Computed values

Task: estimate the r²SCAN result for Ca substituting for Ta (site 1 of 2) in TaIr (Pmma) (1 in 12).
Answer: D(E) averaged from about 0.4 eV below to about 0.4 eV above E<sub>F</sub> 0.720 states/eV per atom

Task: estimate the GGA-PBEsol result for the (11-20) surface of PdSe (R3m) (5.3 Å film).
Answer: work function Φ 5.16 eV

Q: What does HSE give for the (010) face of BiSc<sub>6</sub>Se<sub>3</sub> (P2<sub>1</sub>/m) (7.7 Å film) (remark: doubtful: it includes the strain energy of another functional's geometry)?
A: The γ<sub>surf</sub> is 0.97 J m⁻².

Task: estimate the N12-SX result for the (11-20) face of SnCsSbBr<sub>6</sub> (P312) (7.4 Å film).
Answer: CBM depth below vacuum 3.01 eV

Task: estimate the DD-RSH-CAM result for Li<sub>2</sub>CsH<sub>3</sub>O<sub>3</sub> (P2<sub>1</sub>/m).
Answer: computed largest E<sub>g</sub> near the Fermi energy 8.752 eV and computed E<sub>gap</sub> (HOMO-LUMO) 8.752 eV

Task: estimate the GGA-PBEsol result for the (100) face of Ag<sub>2</sub>MgGeO<sub>4</sub> (I-4) (12.5 Å film).
Answer: average nearest-neighbor distance 1.912 Å, film thickness t from the outermost nuclear positions 11.81 Å and shortest nearest-neighbor distance 1.722 Å

Task: estimate the PET-OMat-S (machine-learned potential) result for the (010) surface of Ba2ZnSn (P21/m) (9.6 Å film).
Answer: γ<sub>surf</sub> 0.44 J m⁻²

Task: estimate the MGGAC result for a thin (10-10)-oriented layer of RhNaRb<sub>2</sub>Br<sub>6</sub> (about 13 Å thick (on the ordered crystal's own axes)).
Answer: CBM depth below vacuum 3.51 eV

Q: What does LDA give for NiPd3Cu2Sn2 (Pmmm) (remark: doubtful: it includes the strain energy of another functional's geometry)?
A: The formation energy referenced to the Pmmm phases of Pd<sub>2</sub>CuSn and Ni<sub>2</sub>CuSn is 10.47 meV per atom.

Q: What does MACE-MPA-0 (machine-learned potential) give for PtCoW<sub>2</sub> (I4/mmm)?
A: The min. optical phonon freq. at Γ (imag. as negative) is 110.5 cm-1.

Task: estimate the r²SCAN result for the (010) face of Bi<sub>2</sub>AgO<sub>3</sub>F (P2<sub>1</sub>/m) (7.1 Å film).
Answer: CBM depth below vacuum 2.67 eV

Q: What does AM05 give for CuAgHfP2 (Cm) (remark: doubtful: it includes the strain energy of another functional's geometry)?
A: The formation energy referenced to the P-3m1 phases of Cu<sub>2</sub>HfP<sub>2</sub> and Ag<sub>2</sub>HfP<sub>2</sub> is 39.59 meV per atom.